Task: estimate the HISS result for chlorine incorporated in place of oxygen in an amorphous In-Zn-O network (In-to-Zn ratio of 1 to 1) (E$_{F}$ = E$_{CBM}$, μ referenced to ½Cl$_{2}$ and ½O$_{2}$) (remark: a learned potential made the glass; not checked against measurements; some sites trap no further electrons).
Answer: root-mean-square deviation of the formation energy from its site average, charge +1 0.46 eV

Q: What does RPBE + transition-state theory with r²SCAN vibrations give for Cu3Al in Pmmn (stoichiometric crystal, with the a axis shorter than b) (remark: the same calculation in r2SCAN missed its lab check on diffusion in compounds; leaves out a mechanism that could be faster; a lower path may exist)?
A: The activation energy for net-transport (non-tracer) diffusion of Cu along the c axis at 300 °C is 1.62 eV, the log₁₀ of the c-axis Cu diffusivity for net mass transport (not the tracer diffusivity) in cm²/s at 100 °C is -23.2, the log₁₀ of the c-axis Cu diffusivity for net mass transport (not the tracer diffusivity) in cm²/s at 300 °C is -15.6 and the log₁₀ of the c-axis Cu diffusivity for net mass transport (not the tracer diffusivity) in cm²/s at 400 °C is -13.5.

Q: What does r²SCAN with HSE06 band edges give for the Cr interstitial in normal spinel MgAl$_{2}$O$_{4}$ (remark: a lower state may be missing; an unsure finite-size correction)?
A: The zero-phonon line energy E$_{ZPL}$ for capture of a hole by the defect with charge +2 is 4.09 eV, the Franck-Condon shift d$_{FC}$ for capture of a hole by a center of charge +2 is 2.11 eV, the average phonon energy ⟨ħω⟩ for hole trapping at a defect of charge +2 is 71 meV, the classical activation energy for non-radiative capture of a hole by the defect with charge +2 is 0.46 eV and the emission bandwidth at 300 K for hole capture by a center of charge +2 is 0.97 eV.

Q: What does r²SCAN give for N_O point defect close to the interface of amorphous Al$_{2}$O$_{3}$ on amorphous InGaZnO$_{4}$ (in the amorphous InGaZnO$_{4}$, 0.2 Å away from interface 1) (remark: one site in one model; shallow levels aren't counted; includes a wider rearrangement of the stack)?
A: The stable defect charge at E$_{F}$ − E$_{V}$ = 0, with E$_{V}$ that of a-InGaZnO$_{4}$ is 4 e and the defect charge state with the Fermi level at the conduction band edge of amorphous InGaZnO$_{4}$ is -1 e.

Task: estimate the r²SCAN+rVV10 result for RuO$_{4}$ adsorbed on the hydroxylated monoclinic HfO$_{2}$ ($\bar{1}$11) surface (2.3 terminal OH/nm² and 2.3 bridging OH/nm²) (molecularly adsorbed at 0.76 per nm²) (remark: not checked against measurements).
Answer: adsorption energy (negative if bound) -1.52 eV

Task: estimate the RPBE on rescaled r²SCAN geometries result for a free-standing 2.97 nm thick (111) film of CoSi2 in Fm-3m (29 atomic layers, both faces Si-terminated and cut 1.53 Å above the next Si layer, 300 K, current along [1-21]) (remark: not checked against measurements).
Answer: conductance per unit width in the ballistic limit (Fermi energy shifted by -0.2 eV) 31.5 G₀/nm, conductance per unit width in the ballistic limit (Fermi energy shifted by -0.1 eV) 29.2 G₀/nm, conductance per unit width in the ballistic limit (Fermi energy shifted by +0.1 eV) 26.9 G₀/nm and conductance per unit width in the ballistic limit (Fermi energy shifted by +0.2 eV) 25.0 G₀/nm

Task: estimate the B3LYP-D4/C-PCM result for the first intermediate in the cleavage of the In–N bond of the InN cluster model In(OH)F(H$_{2}$O)-NHIn(OH)$_{2}$(H$_{2}$O) by HF$_{2}$⁻ in water (3 further explicit waters, etchant at 1 mol/L, a path on which the metal first binds the new group; at this point: with the bond whole and a new group other than water on the metal).
Answer: length of the In–N bond to the leaving group 2.223 angstrom

Task: estimate the TASK on r²SCAN geometries result for R3m-structured InGaZnO$_{4}$ with 7.7×10²⁰ Zr atoms per cubic centimeter in place of 6.25% of its In atoms (non-SOC calculation, crystal with distinct Ga and Zn layers, ordered array of charge-neutral dopants, undoped lattice constants from r2SCAN) (remark: not checked against measurements).
Answer: height of the Fermi level above the conduction band bottom in the undoped crystal with the same free-electron density and a uniform neutralising background 0.925 eV

Q: What does scalar-relativistic LDA give for an isolated neutral Y–Sb atom pair (lowest electronic state found, relative to the separated-atom limit) (remark: not checked against measurements)?
A: The interaction energy at a separation of 0.3 Å is 11563.1 eV, the interaction energy at a separation of 0.35 Å is 7933.7 eV, the interaction energy at a separation of 0.4 Å is 5461.5 eV, the interaction energy at a separation of 0.45 Å is 3882.1 eV, the interaction energy at a separation of 0.5 Å is 2863.1 eV and the interaction energy at a separation of 0.6 Å is 1658.5 eV.

Q: What does transition-state theory on rev-vdW-DF2//r²SCAN+rVV10 give for bis(ethylcyclopentadienyl)ruthenium adsorbed on a full inhibitor layer of acetylacetone (enol) (bound by Hacac → C5H7O2* + ½ H2; 3.3 per nm²), less one molecule per cell, on Mo (110), bare (lateral cell area 1.54 nm², under 10 Pa of gas) (remark: not checked against measurements; with estimated vibrations)?
A: The lg θ$_{eq}$ for molecular adsorption at 250 °C, with no reactions considered is -8.2.

Q: What does LDA give for wurtzite Al$_{0.75}$Sc$_{0.25}$N with Zn on 2.08% of the cation sites and O on 2.08% of the anion sites (stress-free, Al$_{35}$Sc$_{12}$ZnN$_{47}$O SQS supercell, one configuration) (remark: the same calculation in r2SCAN+rVV10 missed its lab check)?
A: The k$_{t}$^2 is 19.3 %.

Task: estimate the RPBE//rev-vdW-DF2 result for the dissociation of adsorbed N$_{2}$ into 2 N adatoms on Ru(0001) with NH preadsorbed at 5.9 nm⁻² (A = 1.02 nm²) (remark: the barrier may be too high, as the path starts above the reactants' lowest state).
Answer: activation barrier relative to the adsorbed reactant 2.24 eV, activation energy of the reverse reaction from the separately adsorbed products 2.66 eV, E$_{TS}$ relative to the gas-phase reactant 1.97 eV and ΔE$_{TS}$ relative to the clean surface (gas-phase reference for both) 0.45 eV

Q: What does harmonic transition-state theory on RPBE//rev-vdW-DF2 give for the dissociation of Al(N(CH$_{3}$)$_{2}$)F$_{2}$* into AlF$_{2}$* and N(CH$_{3}$)$_{2}$* on Al-terminated Al$_{3}$Ti(110)?
A: The log10 of the forward rate constant in s⁻¹ at 200 °C is 3.8, the log10 of the forward rate constant in s⁻¹ at 300 °C is 5.4, the log10 of the forward rate constant in s⁻¹ at 400 °C is 6.6, the log10 of the reverse rate coefficient in s⁻¹ per surface site at 300 °C, for unit coverages of the reacting species is 7.9 and the log10 of the reaction probability per incident gas molecule at 300 °C is -0.3.

Task: estimate the rev-vdW-DF2 result for adsorbed CH$_{2}$CHCH$_{2}$ on the Co/Si-terminated (100) surface of CoSi (A = 1.17 nm²) (remark: not checked against measurements; a forced packing, past saturation).
Answer: mean reaction energy per adsorbate for forming the adlayer from CH$_{4}$(g) and H$_{2}$(g), at 7.7 nm⁻² 3.36 eV

Q: What does transition-state theory on r²SCAN+rVV10 give for the reaction [C4H9O3P]H* + RuO4 → [C4H9O3P]RuO3(OH)* at a full inhibitor layer of butylphosphonic acid (bound by BuPO3H2 → PC4H10O3* + ½ H2; 5.4 per nm²), less one molecule per cell, on bare Cu(111) (1.48 nm² cell, gas at 10 Pa) (remark: not checked against measurements; from a constrained structure, not a true saddle; its electronic state is in doubt; the adsorbed precursor is ionized, so this holds only at about one per cell; the rate leaves out the wait in a deeper state, so may be far too fast; the reference layer relaxed to a lower form; the top may be a constrained point on the way into the layer; with estimated vibrations)?
A: The lg(r$_{net}$ / s⁻¹) per site, competing pathways excluded, T = 150 °C is 3.7, the lg(r$_{net}$ / s⁻¹) per site, competing pathways excluded, T = 250 °C is 3.2 and the lg(r$_{net}$ / s⁻¹) per site, competing pathways excluded, T = 350 °C is 2.8.

Task: estimate the r²SCAN-D4//PBE0-D3(BJ) result for the gas-phase reaction TiCl3(NHiPr) → TiCl3(NH2) + propene (remark: not checked against measurements).
Answer: one-step enthalpy of the transition state relative to the reactants at 298 K 253.1 kJ mol⁻¹